Calculated properties

- WMo3N4 in P-3m1: PBE B0 359 GPa
- Fe2Pt3Ni3 in Pmmm, no. 47: MACE-MPA-0 (machine-learned potential) B0 213 GPa